{"compound": "YB", "space_group": "#63", "system": "neutral Y vacancy, 36-atom simulation cell, B-rich chemical potentials", "method": "DFT (PBEsol)", "E_f [eV]": 2.1}
{"compound": "CdHg2Zn2Se5", "space_group": "#119", "system": "(100) face, slab thickness = 4.2 Å", "method": "r²SCAN+D4", "E_vac − E_CBM [eV]": 3.8}
{"compound": "Rb6Tl3AsP2", "space_group": "#5", "method": "DFT (PBEsol)", "bulk modulus K [GPa]": 16}
{"compound": "BaPb3SeS3", "space_group": "I4/mmm", "method": "DFT (r2SCAN)", "remark": "doubtful: the cell and its end members may not have kept one structure", "mixing energy relative to BaPb3S4 and BaPb3Se4 in the P4/mmm structure [meV atom⁻¹]": 1.295}
{"compound": "AgAlSe2", "space_group": "#166", "system": "(11-20) face, slab thickness = 7.4 Å", "method": "SCAN", "E_vac − E_CBM [eV]": 4.0}
{"compound": "B5As3Sb2", "space_group": "#5", "system": "(100) face, slab thickness = 15.7 Å", "method": "DFT-LDA", "remark": "doubtful: it includes the strain energy of another functional's geometry", "surface energy γ [J/m^2]": 1.8}
{"compound": "BaSr2LaIn4", "space_group": "I4/mmm", "method": "hybrid DFT (HSE06)", "enthalpy of formation [eV/atom]": -0.5}
{"compound": "PdAu2Sn4", "space_group": "C2/m", "system": "(110) surface, 11.7 Å film", "method": "MACE-MPA-0 (machine-learned potential)", "surface energy γ [J/m^2]": 0.6}
{"compound": "In2Sn7", "space_group": "#162", "system": "(10-10) face, slab thickness = 14.8 Å", "method": "hybrid DFT (HSE06)", "remark": "doubtful: it includes the strain energy of another functional's geometry", "surface energy γ [J/m^2]": 0.4}
{"compound": "RbLi2F3", "space_group": "#71", "system": "(100) face, slab thickness = 9.6 Å", "method": "DFT (r2SCAN)", "E_vac − E_CBM [eV]": 0.5}
{"compound": "La2RhSe", "space_group": "R-3m", "system": "(11-20) surface, 8.2 Å film", "method": "AM05", "remark": "doubtful: it includes the strain energy of another functional's geometry", "surface energy γ [J/m^2]": 1.0}
{"compound": "NaHf2N3", "space_group": "#164", "system": "Sr substitutional on Na, sublattice concentration 1/4", "method": "PET-OMAD-S (machine-learned potential)", "substitution energy [eV]": -1.3}